* reactant complex of the gas-phase ligand exchange Ti(N(CH3)2)4 + BCl3 → Ti(N(CH3)2)3Cl + BCl2N(CH3)2, spin singlet: ωB97M-V//ωB97X-D3(BJ) (remark: not checked against measurements) enthalpy relative to the separated reactants at 298 K -154.3 kJ/mol
* 2H-MoS$_2$ in P6$_3$/mmc, substitutional Nb impurity at the Mo site next to a substitutional O impurity at the S site (NbMo–OS), 2H polytype, at the measured lattice, charge -1, Cs symmetry, local vibrational mode: the highest of 4: DFT (r2SCAN) change in harmonic vibrational frequency upon ¹⁸O labeling of the ¹⁶O atom of the defect -25.5 cm-1
* 4H-SiC in P63mc, As on Si's site next to Be on Si's site, 4H polytype, charge 0, spin 1/2, on the hexagonal site of Si and the quasi-cubic site of Si, about C1 symmetry, nucleus: C with 4 Si at 1.89 to 1.90 Å, 2.96 Å from the atom with the most spin: r2SCAN on HSE06 geometries (remark: in a test radical the isotropic part was over 25% off the all-electron value) isotropic ¹³C hyperfine coupling constant 16.3 MHz, ¹³C anisotropic hyperfine parameter b (A∥ = a + 2b) 7.27 MHz
* a-InGaZnO$_4$ at a low density of 4.75 g/cm³, O atom (of a hydroxyl; neighbours Ga at 1.88 Å (which has 4 O), In at 2.14 Å (4 O); H at 0.967 Å; 0.97 Å from the defect) at two interstitial H from a split H2 (charge 0; as one H on metal and a hydroxyl; the metals nearest to either H are Zn at 1.9 Å, In at 1.9 Å, Ga at 2.4 Å, In at 2.5 Å and Zn at 3.2 Å): HSE06 ΔSCF on r2SCAN geometries (remark: a learned potential made the glass) O 1s XPS binding energy shift vs. the mean over O atoms in the defect-free film 2.87 eV